reactant complex of the gas-phase ligand exchange Pt(MeCp)(CH3)3 + Al(CH3)2Cl → Pt(MeCp)(CH3)2Cl + Al(CH3)3, multiplicity: singlet
functional: r2SCAN-D4//ωB97X-D3(BJ)
remark: not checked against measurements
ΔH_298 with respect to the isolated reactants: -18.5 kJ/mol

amorphous SiO2 with 4.1 OH per nm², band of the Si-O stretch of OH bonded to Si (mixed with the motion of the slab's own bonds; the lower in wavenumber of 2 such; one mode per cell) at the reacting site before the step O-H* + O-SiH3* → (O)2SiH2* + H2 (earlier: SiH3(NiPr2) binds at O-H and loses NiPr2 as HNiPr2), 1.5 nm² cell
functional: GGA-PBEsol
remark: one small patch, and a learned potential made the glass
mean bond length ⟨r⟩ of the stretching bonds: 1.641 Å

InGaZnO4 in the amorphous state, In atom (bonded to 6 O; 3.60 Å from the defect) at an O vacancy holding two H (charge +2; as one H on metal and a hydroxyl; the missing O was bonded to 2 Ga and 1 Zn; nearest metals Ga at 1.8 Å, Ga at 1.9 Å, Zn at 2.5 Å, Zn at 3.9 Å and Ga at 3.9 Å)
functional: r²SCAN
remark: not checked against measurements; a learned potential made the glass; without the cell's charged background, about 0.2 eV higher per unit of positive charge; with the core hole its sign may differ
initial-state In 1s core-level shift (CLS) from the mean In binding energy in the defect-free film: -0.42 eV
In 1s binding energy shift without final-state effects, relative to the same atom in the absence of the defect: -0.10 eV

Si(111) with a monolayer of H (one on each outermost Si atom), etch step (*Si)GeH(OH)2 + HCl(g) → *SiH + GeHCl(OH)2(g) (HCl breaking the last Ge-Si back bond), 1.15 nm² surface cell
functional: RPBE//r2SCAN+rVV10
remark: not checked against measurements
E_ads = E(surface + reactant) − E(surface) − E(reactant): -0.08 eV
reaction energy ΔEr (free reactants → free products): -0.59 eV
ΔE (separated reactants → adsorbed products): -0.45 eV
desorption energy E_des of the volatile product: -0.15 eV